hexagonal Ba2PdNiSb2 (space group P-6m2); PBEsol; unit-cell edge length a: 4.466 angstrom; c: 9.771 angstrom; calculated density: 6.723 g/cm³; mean nearest-neighbour (NN) spacing: 2.898 angstrom; shortest Pd–neighbor distance in the first coordination shell: 2.578 angstrom; d_max from Pd to its first coordination shell: 2.578 angstrom
monoclinic ordered Ta0.25Nb0.75P (space group P2_1/m), at 3 GPa; PBEsol; unit-cell edge length a: 7.428 angstrom; cell parameter along the b axis: 4.788 angstrom; c: 7.723 angstrom; calculated density: 7.734 g/cm³; mean nearest-neighbour (NN) spacing: 2.415 angstrom
trigonal GaAl4BAs6 (space group P3m1); r²SCAN; unit-cell edge length a: 3.921 angstrom; c: 19.28 angstrom; calculated density: 4.127 g/cm³; mean nearest-neighbour (NN) spacing: 2.357 angstrom
In2Te3 (space group Cmc21), -0.5% biaxial strain in the (001) plane; HSE06+D3; unit-cell edge length a: 4.358 angstrom; cell parameter along the b axis: 21.71 angstrom; c: 7.156 angstrom; calculated density: 6.009 g/cm³; mean nearest-neighbour (NN) spacing: 2.804 angstrom; shortest Te–neighbor distance in the first coordination shell: 2.747 angstrom; vs lab value: unstrained In2Te3 (α, sphalerite, F-43m): density = 5.79 g/cm³
tetragonal YCu4Al2 (space group I4/mmm), under biaxial strain of -3.6% in the (001) plane; r²SCAN; unit-cell edge length a: 6.125 angstrom; c: 5.197 angstrom; calculated density: 6.764 g/cm³; mean nearest-neighbour (NN) spacing: 2.457 angstrom; shortest Cu–neighbor distance in the first coordination shell: 2.344 angstrom; d_max from Cu to its first coordination shell: 3.082 angstrom
monoclinic Sb2SSeTe (space group C2/m), under biaxial strain of -3% in the (100) plane; rev-vdW-DF2; unit-cell edge length a: 20.16 angstrom; cell parameter along the b axis: 3.968 angstrom; c: 6.869 angstrom; calculated density: 5.854 g/cm³; mean nearest-neighbour (NN) spacing: 2.835 angstrom; shortest Te–neighbor distance in the first coordination shell: 2.953 angstrom
orthorhombic Co2Te (space group Cmcm); rev-vdW-DF2; unit-cell edge length a: 3.588 angstrom; cell parameter along the b axis: 16.01 angstrom; c: 3.620 angstrom; calculated density: 7.842 g/cm³; mean nearest-neighbour (NN) spacing: 2.429 angstrom
trigonal LaAu2CdGa2 (space group P-3m1), uniaxial strain ε = -1.5% along [0001]; r²SCAN; unit-cell edge length a: 4.489 angstrom; c: 7.207 angstrom; calculated density: 10.36 g/cm³; mean nearest-neighbour (NN) spacing: 2.771 angstrom; shortest La–neighbor distance in the first coordination shell: 3.270 angstrom; d_max from La to its first coordination shell: 3.604 angstrom
CsCl-type TlBr (space group Pm-3m); HSE06; unit-cell edge length a: 4.034 angstrom; calculated density: 7.190 g/cm³; mean nearest-neighbour (NN) spacing: 3.494 angstrom; vs lab value: a = 3.97 Å (cubic), density = 7.5 g/cm³ (cubic)
orthorhombic ordered Cs2CaCl2I0.5Br1.5 (space group Amm2), uniaxial strain ε = +1% along [010]; HSE06; unit-cell edge length a: 7.691 angstrom; cell parameter along the b axis: 7.797 angstrom; c: 18.53 angstrom; calculated density: 3.347 g/cm³; mean nearest-neighbour (NN) spacing: 3.081 angstrom; shortest Cl–neighbor distance in the first coordination shell: 2.734 angstrom
tetragonal MgIn2Se4 (space group P-42m); HSE06; unit-cell edge length a: 5.818 angstrom; c: 5.953 angstrom; calculated density: 4.696 g/cm³; mean nearest-neighbour (NN) spacing: 2.590 angstrom
pyrite-type PbO2; r²SCAN; unit-cell edge length a: 5.377 angstrom; calculated density: 10.22 g/cm³; mean nearest-neighbour (NN) spacing: 2.196 angstrom; shortest O–neighbor distance in the first coordination shell: 2.196 angstrom; d_max from O to its first coordination shell: 2.196 angstrom; vs lab value: PbO2 (tetragonal, P42/mnm): density = 9375 kg/m³ (293 K)